First-principles data

Formula, Space group, Functional, Result
inverse perovskite Sr3GeO, "Pnma, orthorhombic", r²SCAN, ρ_calc 4.53 g/cm3; decomposition energy (negative if stable) -17 meV atom⁻¹; cohesive energy 4.02 eV per atom
triclinic P4N2H4S4, "P1, triclinic", r2SCAN+D4, ρ_calc 1.96 g/cm3; decomposition energy (negative if stable) 73 meV atom⁻¹
cubic Ti3AlO, "Pm-3m, cubic", r²SCAN, ρ_calc 4.47 g/cm3; cohesive energy 5.40 eV per atom; DOS(EF) 0.99 per eV per atom
D019 VCo3, -, GGA-PBE, ρ_calc 8.73 g/cm3; decomposition energy (negative if stable) 8 meV atom⁻¹; cohesive energy 5.29 eV per atom; DOS(EF) 0.79 per eV per atom